First-principles data

1. B in place of one Mo atom 3.1 Å below the Si-terminated tetragonal MoSi2(112) surface, B relaxes off the site: r2SCAN+rVV10 on rescaled rev-vdW-DF2 geometries (remark: the same calculation in rev-vdW-DF2 missed its lab check on pure metals; a host atom moved far off its site; metastable, as the impurity lies lower away from the site) substitution energy of B for Mo (B referenced to gas-phase BH3 minus 3/2 H2, Mo to solid Mo) 3.08 eV
2. Si in place of one Co atom 0.7 Å below the Si-terminated CoSi2(111) surface: rev-vdW-DF2 (remark: this method missed its lab check on pure metals; the thin clean slab is slightly more stable with its upper planes slid) energy to replace one cobalt atom with silicon, using solid silicon and ferromagnetic solid cobalt as reservoirs 0.99 eV, E_seg (vs. equivalent site 3.8 Å deep, negative when this site is preferred) -0.90 eV